Q: What does DFT-PBEsol give for Ba2AlP2 [Cmc21] (on the lattice of Ba2InP2)?
A: The theoretical band gap is 0.00 eV.

Task: estimate the SOGGA result for orthorhombic CdAg3 [Pnma].
Answer: E_f -0.05 eV atom⁻¹

Q: What does DFT-HSE06 give for Cd2Mg4Se3Te3 [P3m1]?
A: The average volume per atom is 30.6 A^3/atom.

Q: What does r2SCAN0 give for monoclinic Tl2HfCl4Br2 [C2/m]?
A: The theoretical lowest direct bandgap is 5.798 eV.

Q: What does DFT-HSE06 give for Pd3InSn2 [P-6m2] (at 3 GPa)?
A: The theoretical band gap is 0.00 eV.

Task: estimate the vdW-DF result for orthorhombic Zr4N4BrClI2 [Ama2] (remark: doubtful: it includes the strain energy of another functional's geometry).
Answer: E_f -1.97 eV atom⁻¹

Task: estimate the WC result for BaC2 [C2/m].
Answer: theoretical band gap 2.13 eV

Task: estimate the DFT-HSE06 result for tetragonal Pd5AgSe [P4/mmm].
Answer: average volume per atom 16.1 A^3/atom

Task: estimate the DFT-r2SCAN result for rhombohedral CoAgAl5 [R3m] (remark: doubtful: two programs disagree under PBEsol).
Answer: magnetization M 0.13 μB per atom

Q: What does DFT-r2SCAN give for Co2SbAsO6 [Cmcm]?
A: The magnetization M is 0.00 μB per atom.

Task: estimate the LAK result for trigonal BaMnWO6 [P312].
Answer: magnetization M 0.33 μB per atom

Q: What does DFT-PBEsol give for orthorhombic InGaAl2Sb4 [P222] (remark: without LO-TO splitting)?
A: The highest phonon wavenumber at q = 0 (without LO–TO splitting) is 273 cm^-1.

Task: estimate the DFT-PBEsol result for tetragonal InAlB2N4 [I-42m].
Answer: incompressibility 241 GPa

Q: What does GAM give for tetragonal Y3Co2Zn [P4/mmm]?
A: The magnetization M is 0.14 μB per atom.

Task: estimate the DFT-HSE06 result for cubic UAs [Fm-3m].
Answer: magnetization M 1.44 μB per atom

Q: What does Vashishta (force field) give for zinc-blende InP [F-43m] (+6.75% [001]/[110] shear strain)?
A: The E_strained − E_unstrained is 13.19 meV atom⁻¹ and the shear stress component is 2.454 GPa.

Q: What does WC give for Ag2CdSnTe4 [I-42m]?
A: The theoretical band gap is 0.00 eV.

Task: estimate the PET-MAD-S 1.6 (machine-learned potential) result for orthorhombic RhSn2 [Cmce] (uniaxial strain ε = +2% along [100]).
Answer: E_strained − E_unstrained 2.913 meV atom⁻¹ and σ (uniaxial, tension positive) 2.213 GPa

Q: What does DFT-PBEsol give for hexagonal Na2NbVS4 [P-6m2]?
A: The average volume per atom is 16.8 A^3/atom.

Q: What does r2SCAN+SOC give for tetragonal Ca5In4Sn [P4/mmm]?
A: The density of states within about 0.2 eV of the Fermi energy is 0.444 states/eV per atom.

Q: What does DFT-PBEsol give for tetragonal Li10GeP2S12 [P4_2mc]?
A: The theoretical lowest direct bandgap is 2.085 eV.

Task: estimate the DFT-r2SCAN result for orthorhombic BaAg2AlSe4 [I222].
Answer: density of states within about 0.2 eV of the Fermi energy 0.354 states/eV per atom

Q: What does DFT-r2SCAN give for monoclinic CsCrSb2S7 [C2]?
A: The magnetization M is 0.27 μB per atom.

Q: What does WC give for MgLa3Fe [Pm-3m]?
A: The E_f is 0.04 eV atom⁻¹.

Task: estimate the DFT-r2SCAN result for tetragonal Zr3Ga2 [P4/mbm].
Answer: E_f -0.62 eV atom⁻¹

Q: What does EV93 give for rhombohedral GeAs2Te4 [R-3m] (uniaxial strain ε = -2% along [11-20]) (remark: doubtful: the gap is so narrow that the bands may be crossed or inverted)?
A: The theoretical band gap is 0.09 eV.

Q: What does HSE06+D3 give for triclinic C7H6N4Se3 [P-1]?
A: The conduction-band effective mass is 1.65 mₑ.

Task: estimate the DFT-PBEsol result for tetragonal Dy2Pd3ZnSi4 [P-4m2].
Answer: density of states within about 0.2 eV of the Fermi energy 1.775 states/eV per atom, spin polarisation near the Fermi level -81.26 % and largest single-site spin moment (m_max) 4.707 μ_B

Task: estimate the DFT-r2SCAN result for tetragonal Ti2Pt2InSb [I-42d] (+1.2% equibiaxial strain in (001)) (remark: doubtful).
Answer: conduction-band effective mass 0.77 mₑ

Q: What does r2SCAN+D3(BJ) give for triclinic C12H10Cl2HgN2O4 [P-1] (remark: doubtful)?
A: The m_h* (harmonic average over directions) is 2.063 mₑ.

Q: What does DFT-r2SCAN give for TiSSe4O12 [P-1]?
A: The average volume per atom is 13.8 A^3/atom.

Q: What does DFT-PBEsol give for tetragonal Hf2N [I4_1/amd]?
A: The density of states within about 0.2 eV of the Fermi energy is 0.411 states/eV per atom.